diamond cubic Si (Fd-3m), Zn on Si's site next to interstitial Cu, charge 0, spin 1/2, about Cs symmetry, nucleus: Zn with 4 Si at 2.27 to 2.55 Å and 1 Cu at 2.32 Å, part of the defect, 2.55 Å from the atom with the most spin | PBEsol on HSE06 geometries (remark: the sign means little, as η is near 1) | C_Q(⁶⁷Zn) -32.2 MHz
amorphous InGaZnO_x (In/Ga/Zn molar ratio 3/1/2), Ga atom (neighbours O at 1.83, 1.84, 1.84 and 1.91 Å; nearest metal Zn at 3.03 Å; 2.52 Å from the defect) at interstitial H (charge +1; as a hydroxyl; nearest metals Zn at 2.2 Å, Ga at 2.5 Å, Ga at 2.8 Å, Zn at 2.8 Å and In at 3.0 Å) | DFT-r2SCAN (remark: not checked against measurements; a learned potential made the glass; without the cell's charged background, about 0.2 eV higher per unit of positive charge; with the core hole its sign may differ) | initial-state Ga 1s core-level binding energy shift relative to the Ga average in the defect-free film 0.12 eV | initial-state ΔBE(Ga 1s) vs. the same atom without the defect 0.27 eV
a shorted capacitor of polar (Pca21) Hf0.5Zr0.5O2 (001) between Si-ended CoSi2(001) electrodes, 8 cation planes thick, ordered alloy, fluorite-type CoSi2 strained to fit the film, abrupt single-domain model, polarization counted from cubic fluorite, with 1 O removed for each outermost cation at its top interface, polarized toward the top interface | r²SCAN+rVV10 (remark: the same calculation in HSE06 missed its lab check; the electrode is strained by up to 5.1%) | electron injection barrier at the electrode from which the polarization points away 1.31 eV | n-type Schottky barrier with polarisation pointing towards the interface 0.40 eV | p-type Schottky barrier with polarisation pointing away from the interface 3.25 eV | φ_Bp at the interface where P points from the film into the electrode 4.16 eV
H loss from SiH₂Cl* to give SiHCl* and H* on the Si-terminated (101̄1) facet of hexagonal-phase MoSi₂ | optB88-vdW//rev-vdW-DF2 (remark: not checked against measurements; a pose with a barely broken bond is lower) | reaction energy for separately adsorbed reactants and products -0.68 eV
CO2 adsorbed on Ru(0001) | optB88-vdW//rev-vdW-DF2 (remark: the same calculation in rev-vdW-DF2 missed its lab check on binding energies) | ΔG_ads (harmonic approximation, 200 °C, 10 Pa) 0.69 eV | ΔG_ads (harmonic approximation, 300 °C, 10 Pa) 0.93 eV | ΔG_ads (harmonic approximation, 400 °C, 10 Pa) 1.17 eV
gaseous AsF2Br, name: bromodifluoroarsine | ωB97M-V//ωB97X-D3(BJ) | ionisation energy (vertical) 11.14 eV
gaseous BHF2, name: difluoroborane | B2GP-PLYP-D3(BJ)//ωB97X-D3(BJ) (remark: not checked against measurements; DFT may falsely share the charge between the ion's pieces) | adiabatic ionization energy (the cation is much stretched) 12.89 eV
substitutional Pt impurity at a lattice site 5.2 Å beneath the (111) surface of Mo | r²SCAN+rVV10 on rescaled rev-vdW-DF2 geometries (remark: the same calculation in rev-vdW-DF2 missed its lab check on pure metals) | substitution energy of Pt for Mo relative to bulk Pt and bulk Mo 0.54 eV